Computed values

compound	system	method	remark	reaction threshold energy from thermochemistry at 0 K [eV]
gas-phase dissociative ionization e⁻ + AlMe2(CH2tBu) → AlMe2⁺ + CH2tBu + 2 e⁻	-	PBE0-D3(BJ)//ωB97X-D3(BJ)	not checked against measurements	9.41
gas-phase ion-pair dissociation e⁻ + HfH3 → HfH2⁺ + H⁻ + e⁻	-	ωB97M-V//ωB97X-D3(BJ)	not checked against measurements	9.45
TaHCl3⁺ formation from gas-phase TaH2Cl3 (e⁻ + TaH2Cl3 → TaHCl3⁺ + H + 2e⁻)	-	CCSD(T)//ωB97X-D3(BJ)	not checked against measurements	9.91
gas-phase ion-pair formation e⁻ + GeCl3(OMe) → GeCl2(OMe)⁺ + Cl⁻ + e⁻	-	B2GP-PLYP-D3(BJ)//ωB97X-D3(BJ)	not checked against measurements	8.32
the gas-phase dissociative electron attachment e⁻ + SnClI3 → SnI3 + Cl⁻	-	r2SCAN-D4//ωB97X-D3(BJ)	not checked against measurements	-0.28
the gas-phase dissociative ionization e⁻ + SeCl(SMe) → Se(SMe)⁺ + Cl + 2 e⁻	-	B2GP-PLYP-D3(BJ)//ωB97X-D3(BJ)	not checked against measurements	10.74
electron-induced loss of a singly charged hydrogen cation from gas-phase SiH2Cl2 leaving neutral SiHCl2 and 2 free electrons	-	PBE0-D3(BJ)//ωB97X-D3(BJ)	not checked against measurements	17.31
the gas-phase dissociative ionization e⁻ + SiMe3(OiPr) → SiMe2(OiPr)⁺ + CH3 + 2 e⁻	-	B2GP-PLYP-D3(BJ)//ωB97X-D3(BJ)	not checked against measurements	9.65
the gas-phase dissociative ionization e⁻ + (SiF3)2O → SiF3OSiF2 + F⁺ + 2 e⁻	parent molecule: hexafluorodisiloxane	B2GP-PLYP-D3(BJ)//ωB97X-D3(BJ)	not checked against measurements	24.33
dissociative attachment process e + NbFCl4 → Cl + NbFCl3⁻ in the gas phase	-	B2GP-PLYP-D3(BJ)//ωB97X-D3(BJ)	not checked against measurements	0.91
gas-phase EI fragmentation Rh(NH3) + e⁻ → [NH3]⁺ + Rh + 2e⁻	-	B2GP-PLYP-D3(BJ)//ωB97X-D3(BJ)	not checked against measurements; a ground state's spin is unsure; an atom's spin-orbit lowering may be too small	10.93
gas-phase dissociative ionization e⁻ + Hf(NHMe)(OMe)3 → Hf(OMe)3 + NHMe⁺ (rearranged) + 2 e⁻	-	PBE0-D3(BJ)//ωB97X-D3(BJ)	not checked against measurements	10.10
the gas-phase ion-pair formation e⁻ + C6F12O → i-C3F7⁻ + CF3CF2CO⁺ + e⁻	parent molecule: perfluoro(2-methyl-3-pentanone)	B2GP-PLYP-D3(BJ)//ωB97X-D3(BJ)	not checked against measurements	9.18
gas-phase dissociative ionization e⁻ + GaMe2(OEt) → GaMe2⁺ + OEt + 2 e⁻	-	r2SCAN-D4//ωB97X-D3(BJ)	not checked against measurements; a structure keeps a stray imaginary mode	9.84
the gas-phase dissociative ionization e⁻ + CF3CH2OH → CF3 + CH2OH⁺ + 2 e⁻	parent molecule: 2,2,2-trifluoroethanol	B2GP-PLYP-D3(BJ)//ωB97X-D3(BJ)	this method's mean absolute error is over its lab check's limit	11.48
dissociative attachment process e + SnFBr2 → Br + SnFBr⁻ in the gas phase	-	CCSD(T)//ωB97X-D3(BJ)	not checked against measurements	-0.21
gas-phase ion-pair formation e⁻ + i-C3F7OCH3 → CF3CF(O)CF3⁻ + CH3⁺ + e⁻	parent molecule: heptafluoroisopropyl methyl ether	B2GP-PLYP-D3(BJ)//ωB97X-D3(BJ)	not checked against measurements	9.09
gas-phase ion-pair dissociation e⁻ + ScF3 → ScF2⁺ + F⁻ + e⁻	-	ωB97M-V//ωB97X-D3(BJ)	not checked against measurements	10.42
PS(g) + e⁻ → P⁻(g) + S(g)	-	PBE0-D3(BJ)//ωB97X-D3(BJ)	not checked against measurements	3.73
dissociative electron ionisation of isolated La(SH)3 (products: La(SH)2, SH⁺, 2 e⁻)	-	PBE0-D3(BJ)//ωB97X-D3(BJ)	not checked against measurements	14.36
gas-phase ion-pair formation e⁻ + NiCl2(NMe3) → NiCl(NMe3)⁺ + Cl⁻ + e⁻	-	B2GP-PLYP-D3(BJ)//ωB97X-D3(BJ)	not checked against measurements; an electronic state is unsure	7.24
the gas-phase dissociative electron attachment e⁻ + AlH(OH) → AlH + OH⁻	-	r2SCAN-D4//ωB97X-D3(BJ)	not checked against measurements	2.64
electron-induced loss of a singly charged fluorine cation from gas-phase BF2Cl leaving neutral BFCl and 2 free electrons	-	ωB97M-V//ωB97X-D3(BJ)	not checked against measurements	24.71
dissociative attachment process e + ICN → N + CI⁻ in the gas phase	parent molecule: cyanogen iodide	ωB97M-V//ωB97X-D3(BJ)	not checked against measurements	6.64